First-principles data

Crystal  Space group  Theory  Energy of formation [eV/atom]
orthorhombic Zn2InAl6As7Te2  #36  r²SCAN  -0.56